Simulation summary

Within RPA+rSE@PBEsol//r2SCAN+rVV10, atomic O on the β-Si<sub>3</sub>N<sub>4</sub>(0001) surface carrying 6.0 NH<sub>2</sub> and 6.0 NH per nm² (adsorbate loading of 0.67 per nm²) (remark: not checked against measurements; at best metastable, as a reacted form is lower in r2SCAN+rVV10) is found to have an adsorption energy (negative if bound) of -2.23 eV.
Within HSE06 on r2SCAN+rVV10 geometries, Al-doped antipolar orthorhombic Pbca ZrO<sub>2</sub> with 6.25% Al on the cation sites and 1.56% charge-compensating O vacancies on the O sites (on a (111) polar-phase template at 0% epitaxial strain, in its own energetically favored orientation, one Zr<sub>30</sub>Al<sub>2</sub>O<sub>63</sub> quasirandom configuration) (remark: not checked against measurements) is found to have a HOMO offset relative to the polar Pca2_1 film, with levels aligned at the anions of -0.02 eV and an anion-aligned conduction band edge, with the polar Pca21 film's conduction band edge as zero of 0.08 eV.
A Zn atom (bonded to 4 O; 2.89 Å from the defect) at an O vacancy holding one H (charge -1; as H on metal; the missing O was bonded to 3 In; nearest metals In at 1.9 Å, In at 1.9 Å, In at 2.0 Å, Zn at 2.9 Å and Ga at 3.5 Å) in amorphous InGaZnO<sub>4</sub> cooled from the melt at 3 K/ps was studied in LAK on r2SCAN geometries (remark: such values missed their lab check; a learned potential made the glass; metals trap two of the electrons, and in HSE06 such forms are almost never as stable as charge +1; includes a lasting rearrangement of the glass), where its ⁶⁷Zn quadrupole coupling C_Q (eQV_zz/h) equals 19.3 MHz.
an adsorbed copper cluster of 6 atoms on single-layer MoSe<sub>2</sub> (most stable structure that is 3D or stands on the surface) was studied in r2SCAN+rVV10, where its r<sub>min</sub>(Cu-Cu) within the cluster equals 2.34 Å, its nearest-neighbor distance to a surface Se atom equals 2.38 Å, its sum of the Bader charges of the cluster atoms equals 0.55 e, its net Hirshfeld spin moment of the cluster equals 0.0 Bohr magnetons and its energy to detach the cluster from the support with its shape held frozen (positive if bound) equals 3.50 eV.
Within r2SCAN+rVV10, AlMe3 adsorbed on bare Ti(0001) (coverage 0.84 per nm², intact) (remark: this method missed its lab check; the slab's magnetism is unchecked; the slab's magnetism is probably much exaggerated; at best metastable, as a reacted form is lower in r2SCAN+rVV10) is found to have an adsorption energy relative to ½ Al2Me6 of -1.81 eV.
A Zn atom (neighbours O at 1.98, 2.00, 2.09 and 2.33 Å; H at 1.67 Å; nearest metal Ga at 2.99 Å; 1.67 Å from the defect) at an O vacancy holding one H (charge -1; as H on metal; the missing O was bonded to 2 In, 1 Ga and 1 Zn; nearest metals Ga at 1.9 Å, Zn at 1.9 Å, In at 2.1 Å, In at 2.3 Å and In at 3.7 Å) in amorphous In-Ga-Zn oxide (In:Ga:Zn = 3:1:2) was studied in r2SCAN meta-GGA (remark: such values missed their lab check; a learned potential made the glass; metals trap two of the electrons, and in HSE06 such forms are almost never as stable as charge +1), where its ⁶⁷Zn quadrupole coupling C_Q (eQV_zz/h) equals 20.1 MHz and its asymmetry η<sub>Q</sub> of the quadrupole coupling tensor equals 0.61.
Within r2SCAN-D4//ωB97X-D3(BJ), the gas-phase dissociative electron attachment e⁻ + n-C6H14 → CH3CH2CH2CH2CH2 + CH3⁻ (parent molecule: hexane) (remark: not checked against measurements) is found to have a thermochemical reaction threshold ΔE(0 K) of 3.53 eV.
a single Cu adatom on bare rutile TiO2(110) was studied in HSE06//r2SCAN+rVV10 (remark: the same calculation in r2SCAN+rVV10 missed its lab check on barriers; the program warned about an electronic state; may depend on the cell and k-mesh; depends on the slab's thickness), where its lowest hopping diffusion barrier equals 0.497 eV and its surface migration energy by the hopping mechanism, second easiest direction equals 1.140 eV.
PF2O adsorbed on Rh(211) was studied in optB88-vdW//rev-vdW-DF2 (remark: the same calculation in rev-vdW-DF2 missed its lab check), where its formation energy referenced to gas-phase H<sub>2</sub>O, PH<sub>3</sub>, HF and H<sub>2</sub> equals -3.34 eV.
The band of the bend of OH bonded to two Zr (one mode per cell) at the reacting site before the step O-H* + SiMe3(NMe2) → O-SiMe3* + HNMe2 on OH-terminated monoclinic ZrO<sub>2</sub>(-111) (4.5 bridging OH nm⁻²) (cell area 1.3 nm²) was studied in DFT (PBEsol) (remark: not checked against measurements; rough, from few k-points), where its I<sub>IR</sub> per cell (in-plane, x + y) equals 160 km/mol.
Within RPBE, adsorbed N<sub>2</sub> on the clean (001) surface of C54-TiSi<sub>2</sub> (associative (non-dissociative) adsorption at 0.64 nm⁻²) (remark: may include a relaxation of the slab itself; the thin slab distorts; the surface is metastable, as it has a lower form; a bond of the surface opens) is found to have a shortest adsorbate–surface N–Ti distance of 2.07 Å.
dissociative ionization of gaseous SiF<sub>3</sub>I into SiF<sub>2</sub>I + F⁺ + 2 e⁻ by electron impact was studied in CCSD(T)//ωB97X-D3(BJ) (remark: not checked against measurements), where its thermochemical reaction threshold ΔE(0 K) equals 24.12 eV.
Within r2SCAN+rVV10, cation-codoped polar orthorhombic ZrO<sub>2</sub> containing Sc (12.5% of cation sites) and Ta (12.5% of cation sites) (zero stress, one Zr<sub>24</sub>Sc<sub>4</sub>Ta<sub>4</sub>O<sub>64</sub> SQS supercell, coherent switching, oxygen moving across the cation planes, Pbcm pathway) is found to have an anion switching displacement relative to the cations (mean) of 0.694 Å and an effective anion charge averaged over the switching path of -2.02 e.
Within PBE0-D4//rev-vdW-DF2, gaseous GaC5H12N in the saturated vapor over solid Ga2(C5H10N)2H4 (C5H10N has SMILES C1CC[N-]CC1) (molecular crystal, sp. gr. P21/c, Z(primitive) = 2) (remark: the same calculation in rev-vdW-DF2 missed its lab check on differences between like compounds; melting and decomposition are ignored; this method overstates metal-organics' vapor pressures, on average over tenfold) is found to have a mole fraction in the saturated vapor at a total pressure of 1 Torr of 7.9e-08.
Within HSE06 on r2SCAN+rVV10 geometries, a substrate-free HfO<sub>2</sub> film with a thickness of 6 cation layers, cut parallel to the (011) plane of the polar Pca21 crystal (P along c, adsorption of 1 OH⁻ on the P+ surface and 1 H⁺ on the P− surface per 37 Å²) (remark: not checked against measurements) is found to have a surface energy σ (mean of both faces, relative to the crystal and free H2O at 0 K) of 1.13 J/m², an E<sub>form</sub> from bulk monoclinic P21/c and free molecular H<sub>2</sub>O at 0 K of 509.8 meV per cation, a bulk energy difference ΔE, parent phase minus monoclinic (P21/c) phase of 72.4 meV per cation and a ΔE per surface charge pair added by H<sub>2</sub>O uptake, vs. the bare slab (negative if favorable) of -3.075 eV.
Within r2SCAN meta-GGA, Ni dissolved in ruthenium monoaluminide (RuAl) (space group No. 221) (rich limits from the elemental reference phases or the onset of spontaneous vacancy formation, neglecting secondary compound phases) (remark: this method missed its lab check; this route is in doubt) is found to have an activation energy for Al-vacancy-mediated diffusion at equilibrium under Ru-rich conditions, referenced to the most stable site of 6.42 eV and an Al-rich equilibrium activation enthalpy of diffusion via V_Al, with its most stable site as the zero of energy of 10.69 eV.
An In atom (neighbours O at 2.13, 2.13, 2.15, 2.16, 2.23 and 2.27 Å; nearest metal Zn at 3.07 Å; 3.29 Å from the defect) at an O vacancy holding one H (charge 0; as H on metal; the missing O was bonded to 1 Ga and 3 Zn; nearest metals Ga at 1.8 Å, Zn at 2.0 Å, Zn at 2.0 Å, Zn at 2.6 Å and In at 3.3 Å) in amorphous phase of In-Ga-Zn-O with 1:3:6 cation stoichiometry was studied in r2SCAN meta-GGA (remark: a learned potential made the glass; this form is never the stable one in HSE06), where its s-orbital spin population in the atom's PAW sphere equals 0.002 electrons, its n<sub>p</sub>↑ − n<sub>p</sub>↓ within the atomic PAW sphere equals 0.001 electrons and its local d spin magnetization in the PAW sphere equals 0.001 electrons.
Within ωB97M-V//PBE0-D3(BJ), the gas-phase reaction InEtCl2 → InHCl2 + C2H4 (remark: not checked against measurements) is found to have a ΔH_298K for the reaction of 111.6 kJ/mol, a Δ<sub>r</sub>G (298 K, 1 bar) of 69 kJ/mol, a Δ<sub>r</sub>G (500 K, 1 bar) of 38 kJ/mol and a Δ<sub>r</sub>G (700 K, 1 bar) of 7 kJ/mol.
ZrO<sub>2</sub> (polar orthorhombic Pca2₁) doped with Mg on 3.12% of the cation sublattice and charge-balanced by vacancies on 1.56% of O sites ((111) layer under equibiaxial strain of 0%, one Zr<sub>31</sub>MgO<sub>63</sub> special quasi-random cell, domain-wall-free polarization reversal through the tetragonal phase) was studied in HSE06 on r2SCAN+rVV10 geometries (remark: not checked against measurements), where its ferroelectric switching energy barrier equals 30.6 meV per formula unit.
The (210) facet of rhodium aluminide (RhAl) (space group No. 221) (outer planes as cut: Al/Rh/Al/Rh at depths of 0.0/0.7/1.3/2.0 Å) was studied in r2SCAN+rVV10//rev-vdW-DF2 (remark: not checked against measurements), where its surface energy σ (at mid-range chemical potentials) equals 2.44 J/m².
the Al + Ta system (two neutral atoms in free space) (lowest electronic state found, head-on collision, vs. center-of-mass energy) was studied in scalar-relativistic Hartree-Fock (remark: not checked against measurements), where its distance of closest approach r<sub>0</sub> at E = 300 eV equals 0.780 Å, its distance of closest approach r<sub>0</sub> at E = 1000 eV equals 0.550 Å and its distance of closest approach r<sub>0</sub> at E = 3000 eV equals 0.3817 Å.
Within HISS, an O vacancy with added 2 H near the interface of amorphous Al2O3 on amorphous In3GaZn2O8 (5.2 Å into the amorphous Al2O3 from interface 1) (remark: one site in one model; a nearby site is lower; a lower state of another sort isn't counted; a lower structure may be missing; the passivant doesn't stay bonded at the defect; not checked against measurements) is found to have a defect passivation energy, H<sub>2</sub> molecule reference, mid-gap Fermi level of amorphous In<sub>3</sub>GaZn<sub>2</sub>O<sub>8</sub> (negative = energy released) of -2.13 eV.
One Ne atom in amorphous SiO2 of ordinary density, built by bond switching (at one cell's lowest site, centred 2.83 Å from the nearest atom of the undisturbed glass, closest contact Ne to O 2.85 Å) was studied in rev-vdW-DF2 on r2SCAN+rVV10 geometries (remark: not checked against measurements; the glass is a bond-switching model), where its incorporation energy relative to the isolated gas species (negative if bound) equals -0.09 eV.
the gas-phase reaction W(PF3)4 → W(PF3)3 + PF3 was studied in a collision-limit estimate on PBE0-D3(BJ) (remark: not checked against measurements), where its log10 k<sub>∞</sub> (s⁻¹), upper bound, 200 °C equals -1.4, its log10 k<sub>∞</sub> (s⁻¹), upper bound, 300 °C equals 2.2 and its log10 k<sub>∞</sub> (s⁻¹), upper bound, 400 °C equals 4.6.
A Ga atom (neighbours O at 1.84, 1.95, 1.96 and 1.98 Å; H at 1.76 Å; nearest metal In at 2.95 Å; 1.76 Å from the defect) at an O vacancy holding one H (charge +1; as H on metal; the missing O was bonded to 1 In and 2 Ga; nearest metals Ga at 2.1 Å, In at 2.3 Å, Ga at 2.7 Å, Ga at 3.3 Å and In at 3.5 Å) in In-Ga-O in the amorphous phase (In:Ga at. ratio 3:1) was studied in HSE06 on r2SCAN geometries (remark: such values missed their lab check; a learned potential made the glass), where its gallium-71 quadrupolar coupling C_Q equals 11.8 MHz and its asymmetry η<sub>Q</sub> of the quadrupole coupling tensor equals 0.35.
HF adsorbate on a clean bixbyite Y<sub>2</sub>O<sub>3</sub>(111) slab (coverage 0.52 per nm², reacted: split into F (on Y) and H (on O), 1 F-H bond opened) was studied in r2SCAN+rVV10, where its nonlocal correlation contribution to the adsorption energy (dispersion) equals -0.10 eV.
antipolar HfO<sub>2</sub> (orthorhombic, Pbca, No. 61) with cation-site occupancies of 3.12% La and 3.12% Al and a compensating O-site vacancy fraction of 1.56% (zero stress, one Hf<sub>30</sub>LaAlO<sub>63</sub> special quasirandom structure (SQS)) was studied in DFT-LDA (remark: not checked against measurements), where its energy relative to the polar orthorhombic Pca2_1 phase equals -21.3 meV per formula unit.
H<sub>P</sub> in cubic aluminum monophosphide (defect charge +2, H in a relaxed off-site position, scattering by free carriers excluded, 1e20 defects per cm³) was studied in r2SCAN + T-matrix and Boltzmann transport (remark: this method missed its lab check on dopants that give free carriers; the defect's scattering is probably a little low), where its mean phonon-defect scattering rate τ⁻¹ at a frequency of 1 THz equals 0.48 ns⁻¹, its mean phonon-defect scattering rate τ⁻¹ at a frequency of 1.5 THz equals 2.7 ns⁻¹, its mean phonon-defect scattering rate τ⁻¹ at a frequency of 2 THz equals 11 ns⁻¹, its mean phonon-defect scattering rate τ⁻¹ at a frequency of 3 THz equals 95 ns⁻¹, its mean phonon-defect scattering rate τ⁻¹ at a frequency of 4 THz equals 140 ns⁻¹ and its mean phonon-defect scattering rate τ⁻¹ at a frequency of 6 THz equals 110 ns⁻¹.
Within PBEsol ΔSCF on r2SCAN+rVV10 geometries, a surface O atom (bonded to H and 2 Al; donating an H bond to Cl; 2.5 Å below the adsorbate-free surface's top heavy atom) beside intact adsorbed HfCl4 on amorphous Al2O3 with 7.2 OH per nm² (coverage 0.90 per nm²) (remark: its lab check passed, but had no case like this; one small patch, and a learned potential made the glass; the surface is metastable, as it has a lower form; a bond of the surface opens) is found to have an O 1s core-level binding energy (CLBE, from the surface's pre-adsorption vacuum level, aligned to one measured peak) of 538.12 eV and an O 1s chemical shift referenced to the substrate's own O 1s line of 2.08 eV.
Within TASK on r2SCAN+rVV10 geometries, ferroelectric orthorhombic (Pca2_1) Hf<sub>0.5</sub>Zr<sub>0.5</sub>O<sub>2</sub>(001) sandwiched between short-circuited Si-terminated WSi<sub>2</sub>(001) electrodes (8 cation planes thick, ordered alloy, tetragonal WSi2 strained to fit the film, abrupt single-domain model, polarization counted from cubic fluorite) (remark: not checked against measurements) is found to have an out-of-plane electric field in the film (negative when opposite to the polarization) of 4.1 MV/cm.
cobalt disilicide (CoSi<sub>2</sub>) (space group No. 225) (C1 (fluorite) structure, hydrostatic pressure held at 4 GPa, pulled along [111] with the remaining stresses relaxed to that hydrostatic state, stress and strain zeroed after pressurization) was studied in r2SCAN meta-GGA (remark: the structure may change to another form before the highest stress), where its separation of the neighboring silicon atoms pulled apart most under tensile loading to 9.4% strain equals 2.843 Å, its separation of the neighboring silicon atoms pulled apart most under tensile loading to 10% strain equals 2.859 Å, its separation of the neighboring silicon atoms pulled apart most under tensile loading to 12.5% strain equals 2.907 Å, its separation of the neighboring silicon atoms pulled apart most under tensile loading to 15% strain equals 2.951 Å, its separation of the neighboring silicon atoms pulled apart most under tensile loading to 17.5% strain equals 2.996 Å and its separation of the neighboring silicon atoms pulled apart most under tensile loading to 20% strain equals 3.032 Å.
H-decorated O vacancy near the interface of amorphous SiO<sub>2</sub> on amorphous InGaZnO<sub>4</sub> (in the amorphous InGaZnO<sub>4</sub>, 6.4 Å away from interface 1) was studied in r2SCAN meta-GGA (remark: one site in one model; one charge is only metastable; the glass itself may hold the carrier; the passivant doesn't stay bonded at the defect; includes a wider rearrangement of the stack; an unsure charge correction; the same calculation in HSE06 missed its lab check), where its (+3/+1) charge transition level above the a-InGaZnO<sub>4</sub> VBM equals 2.06 eV.